DFT results

Within r2SCAN+U, trigonal MnZnO₂ in P3m1, trigonal is found to have a magnetization M of 0.00 Bohr magnetons per atom.

Within r2SCAN+rVV10, rhombohedral NaCl₃ in R-3m, rhombohedral is found to have an enthalpy of formation of -1.10 eV atom⁻¹.

rhombohedral SnAg₂Na₂ in R-3m, rhombohedral (wavelength: 633, thickness: 10) was studied in PBEsol, where its CIELAB a* − b* equals 23.

Within PBEsol, orthorhombic AgNa₅Te₃ in Imm2, orthorhombic is found to have an average volume per atom of 29.7 Å³/atom.